crystal	space group	system	functional	defect formation energy [eV]
tetragonal TiGaAl	No. 141	neutral Ti on the Al site, 24-site supercell, all Δμ = 0 relative to the elemental phases	PET-OMAD-S (machine-learned potential)	0.58